Calculated properties

Ta$_{2}$W$_{5}$ intermetallic (space group R-3m, no. 166) / HISS / calculated band-gap energy: 0.00 eV
Ag$_{2}$CoI$_{4}$ (silver cobalt iodide) (space group P-42m, no. 111), parallel (FM) spin order / DFT (LDA) / net magnetic moment μ: 0.43 μB per atom